Calculated properties

## first transition state in the aqueous cleavage of the In-O bond of In(OH)2(H2O)-OSi(OH)3 (a cluster model of a silicate of In) by HF2⁻, 3 further explicit waters, etchant at 1 mol/L, a path on which the metal first binds the new group; at this point: In-F forms
ωB97M-V/SMD//B3LYP-D4 results
Wiberg index of the scissile In–O bond to the leaving group: 0.46
intrinsic atomic orbital partial charge on the central indium atom: 1.56 e
leaving O atom charge (IAO): -1.04 e
In-F WBO (bond being formed): 0.14

## second intermediate in the aqueous cleavage of the In-O bond of [In(OH)3-OSi(OH)3]⁻ (a cluster model of a silicate of In) by H2O2 (keeping its O-O bond), 3 further explicit waters, etchant at 1 mol/L, a path on which the metal first binds the new group; at this point: with the bond whole and a new group other than water on the metal
ωB97M-V/SMD//B3LYP-D4 results
Wiberg index of the scissile In–O bond to the leaving group: 0.18